Simulation summary

compound & symmetry & case & theory & remark & result & observed \\
\hline
In3Ga3P2Sb2As2 & C2 & - & r2SCAN meta-GGA & - & average electron effective mass 0.03 mₑ & - \\
W2CoPt(100) surface & I4/mmm & 9.4 Å film & HSE03+SOC & - & density of states within about 0.2 eV of the Fermi energy 0.624 states/eV per atom & - \\
EuIrSn2(010) surface & Cmcm & 5.5 Å film & DFT (PBEsol) & - & surface formation energy 0.83 J m-2 & - \\
BaPdNiGa & R3m & - & r2SCAN meta-GGA & - & a-axis lattice constant 4.312 angstrom; unit-cell parameter c 16.68 angstrom & - \\
La2ZnO4 & C2/m & S-on-O substitution (site 4 of 4), 2.5% S & HSE06 hybrid DFT & - & a-axis lattice constant 14.03 angstrom; cell parameter along the b axis 3.842 angstrom; unit-cell parameter c 10.02 angstrom; average distance from the dopant atom to the nearest neighboring atom 2.205 angstrom; lattice volume change on a per-atom basis 1.233 % & - \\
RuAsP & P2/m & neutral As vacancy, 24-atom cell & HSE06 hybrid DFT & - & theoretical maximum bandgap in the neighbourhood of the Fermi energy 0.358 eV; theoretical gap between the highest occupied and lowest unoccupied levels 0.000 eV & undoped RuAsP (phase not stated): optical gap 0.8 eV (298 K, approximate, sintered powder, diffuse reflectance) \\
PbRuO3 & P21/m & - & r2SCAN meta-GGA & doubtful & hole effective mass mh* harmonically averaged over directions 0.830 mₑ & - \\
Mg2ScPd2 & P-3m1 & - & HISS & - & density of states within about 0.2 eV of the Fermi energy 0.430 states/eV per atom & - \\
A15 V3Co & - & - & mBEEF & - & density of states within about 0.4 eV of the Fermi energy 0.949 states/eV per atom & - \\
YCoGa(10-10) surface & P-62m & 11.9 Å film & r2SCAN meta-GGA & - & density of states within about 0.2 eV of the Fermi energy 0.836 states/eV per atom & - \\
Ba2MgZnGe2 & C2/m & - & SevenNet-0 (machine-learned potential) & - & formation energy per atom -0.51 eV/atom & - \\
Mg2Ge3O8 & P63mc & - & B1WC & - & theoretical maximum bandgap in the neighbourhood of the Fermi energy 4.497 eV; theoretical gap between the highest occupied and lowest unoccupied levels 4.497 eV & - \\
Ti6Bi2N & P-3m1 & neutral O interstitial, 27-atom cell & DFT (PBEsol) & - & density of states within about 0.4 eV of the Fermi energy 1.020 states/eV per atom & - \\
SrBiO3 & C2/c & As substituting for Bi (site 2 of 2), 1 in 8 & SevenNet-l3i5 (machine-learned potential) & - & substitutional energy -0.90 eV & - \\
Sr2Cu4GeP3 & P-4m2 & neutral P vacancy (5-fold site), 40-atom cell & HSE06 hybrid DFT & - & density of states within about 0.4 eV of the Fermi energy 0.205 states/eV per atom & - \\
ZrAgZn2 & P4/mmm & - & mBEEF & - & density of states within about 0.4 eV of the Fermi energy 0.532 states/eV per atom & - \\
InAl5P2As4 & P1 & neutral Al on the As site (site 1 of 4), 24-atom cell & DFT (PBEsol) & doubtful: the moment doesn't fit the electron count, so bands are partly filled on this k-mesh & total magnetization of the cell 0.666 Bohr magnetons; largest on-site spin moment 0.109 Bohr magnetons & - \\
pentatungsten trisilicide & C2/c & Ag-on-W substitution (15-fold site), 1 in 20 & r2SCAN+SOC & - & density of states within about 0.4 eV of the Fermi energy 0.520 states/eV per atom & - \\
LiNbCoAl & F-43m & Ta-on-Nb substitution, 1 in 16 & v2-sregTM & - & theoretical maximum bandgap in the neighbourhood of the Fermi energy 0.584 eV; theoretical gap between the highest occupied and lowest unoccupied levels 0.584 eV & - \\
U2AsN2(11-20) surface & P-3m1 & 3.8 Å film & DFT (PBEsol) & - & work function 3.12 eV & - \\
Heusler NbNi2Ga(110) surface & - & 4.2 Å film & DFT (PBEsol) & - & surface formation energy 2.05 J m-2 & - \\
ZrAuGe2 & P4/nmm & - & HSE06 hybrid DFT & - & theoretical band gap 0.00 eV & - \\
Zr2Pd4ZnAl(10-10) surface & P-3m1 & 11.1 Å film & HSE06 hybrid DFT & - & work function 3.76 eV & - \\
K3NbSe2Te2 & Fmm2 & As-on-Te substitution, 1 in 8 & DFT (PBEsol) & - & total magnetization of the cell 1 Bohr magnetons; largest on-site spin moment 0.307 Bohr magnetons & - \\